DFT results

According to r2SCAN, tetragonal ZnSiSb₂ (space group I4̄2d, No. 122) (-0.5% biaxial strain in the (100) plane) (remark: without LO-TO splitting) has a maximum zone-center phonon frequency (no LO-TO splitting) of 344 cm^-1.
According to GFN1-xTB (tight binding), tetragonal vanadium titanium carbide (V₄TiC₄) (space group I4/m, No. 87) has a mean atomic volume of 9.6 Å³/atom.
According to PET-MAD-S 1.6 (machine-learned potential), trigonal Ga₃In₃P₄Sb₂ (space group P3m1, No. 156) has an arithmetic mean of the Voigt and Reuss shear moduli of 30.03 GPa, an aggregate Young's modulus Y (VRH) of 77.13 GPa, a C11 of 100.8 GPa, a C12 of 38.01 GPa, a C13 of 33.92 GPa and a C33 of 123.8 GPa.
According to PET-MAD-S 1.6 (machine-learned potential), Cs5AgCl4 (space group I4/mmm) (+1.6% uniaxial strain along [001]) has a mean atomic volume of 44.8 Å³/atom.
According to HSE06, tetragonal barium scandium oxide (Ba₂Sc₂O₅) (space group P4/mmm, No. 123) has a calculated E_g (direct) of 2.957 eV.
At the HSE06 level, cubic Rh-Zn-Al compound Rh₂ZnAl (space group Fm3̄m, No. 225) shows a D(E) averaged from about 0.2 eV below to about 0.2 eV above E_F of 0.212 states/eV per atom and a mean Fermi speed of 10.28 10⁵ m/s.
At the r2SCAN level, tetragonal cadmium mercury zinc selenide (CdHg₂Zn₂Se₅) (space group I4̄m2, No. 119) (+1% biaxial strain in the (001) plane) shows a lowest ω_opt(Γ) (< 0 if imaginary) of 21.00 cm^-1.
According to PBEsol, GaAlBP3 (space group C2221) (remark: without LO-TO splitting) has a maximum zone-center phonon frequency (no LO-TO splitting) of 668 cm^-1.
At the TASK level, rhombohedral cobalt platinum fluoride (CoPtF₆) (space group R3̄, No. 148) shows a largest atomic spin magnetic moment of 2.826 μB.
At the r2SCAN level, Ta2W2Mo (space group I4mm) (+3% uniaxial strain along [100]) shows a mean atomic volume of 16.8 Å³/atom.
At the PBEsol level, Ca4Mg2SSe5 (space group C2/m) shows a K_0 of 56 GPa.
At the LDA level, cubic Li-Zr-Rh-Pb compound LiZrRhPb (space group F4̄3m, No. 216) (on the lattice of LiZrRhSn) shows a calculated E_g (direct) of 1.845 eV.
At the DD-RSH-CAM level, monoclinic magnesium cadmium zinc selenide (MgCd₂ZnSe₄) (space group Pm, No. 6) (at 1 GPa) shows a calculated E_g (direct) of 2.676 eV.
At the HSE06 level, trigonal barium silver selenide (BaAg₂Se₂) (space group P3̄m1, No. 164) (remark: without LO-TO splitting) shows a maximum zone-center phonon frequency (no LO-TO splitting) of 157 cm^-1.
At the rVV10 level, triclinic InAgP₂Se₅S (space group P1, No. 1) (remark: doubtful) shows a hole effective mass m_h* harmonically averaged over directions of 0.778 m_e.
According to SevenNet-0 (machine-learned potential), rhombohedral La-Ru-Zn compound La₂RuZn₃ (space group R3̄m, No. 166) (remark: doubtful: it relaxed to a cell whose proportions differ from the given one's by over 8%) has a C44 of 23.21 GPa and a Hill-averaged Poisson ratio of 0.428.
According to HSE06, trigonal GeRu₂O₆ (space group P3̄1m, No. 162) (remark: doubtful; without LO-TO splitting) has a maximum zone-center phonon frequency (no LO-TO splitting) of 637 cm^-1.
According to LDA, hexagonal Nb-Ni compound NbNi₅ (space group P6̄2m, No. 189) has a D(E) averaged from about 0.2 eV below to about 0.2 eV above E_F of 0.841 states/eV per atom.
According to DD-PBE0, tetragonal ordered Ga₀.₂Al₀.₈As (space group I4̄, No. 82) has a calculated bandgap of 2.04 eV.
At the PET-OMAD-S (machine-learned potential) level, hexagonal zirconium gallium tin carbide (Zr₄GaSnC₂) (space group P6̄m2, No. 187) shows a C44 of 82.45 GPa, a Hill-averaged Poisson ratio of 0.236, an aggregate compressional wave velocity V_P of 5.695 km s⁻¹, a polycrystalline shear wave velocity of 3.348 km s⁻¹ and a Debye temperature (elastic) of 429.2 K.
According to LDA, HfIr4Al3 (space group P4/mmm) has an E_form of -0.95 eV/atom.
According to OFR2, orthorhombic nickel sulfide (Ni₃S) (space group Cmcm, No. 63) has a D(E) averaged from about 0.2 eV below to about 0.2 eV above E_F of 0.913 states/eV per atom.
At the r2SCAN level, hexagonal gadolinium copper oxide (GdCuO₂) (space group P6₃/mmc, No. 194) (at 4.5 GPa) shows a magnetic moment of 1.75 μB per atom.
At the PBEsol level, In4P3N (space group Cm) shows a mean atomic volume of 22.6 Å³/atom.